Simulation summary

According to r2SCAN, Hg2SSe (P3m1) has a bulk modulus of 53 GPa.
According to PBE, In2BPSb2 (C2/m) has a density of states within about 0.4 eV of the Fermi level of 0.369 states/eV per atom.
According to GFN1-xTB (tight binding), In2GaAlN4 (Cm) (+2.4% biaxial strain in the (001) plane) has an energy relative to the unstrained cell of 7.145 meV/atom and a mean in-plane stress, positive in tension of 3.152 GPa.
According to PBEsol+U, TiSnPb2O6 (No. 25) has a hole mass (harmonic mean over directions) of 0.573 m_e.
At the r2SCAN level, Cd8Se3Te5 (Pm) (-3.6% uniaxial strain along [010], other dimensions held) shows an energy relative to the unstrained cell of 10.15 meV/atom and a uniaxial stress, positive in tension of -2.591 GPa.
According to PBEsol, PbSiGe2 (No. 115) (uniaxial [110] strain of -2%) has a mean transverse strain of 0.696 %.
According to PBEsol, 2H-WSe2 (P63/mmc) (-3% biaxial strain in the (0001) plane, other dimensions held) has a mean electron effective mass of 0.36 electron masses.
At the PBE+D3(BJ) level, CuCoSb6 (No. 31) (uniaxial [010] strain of +4.5%) shows a volume of 22.6 Å³ per atom.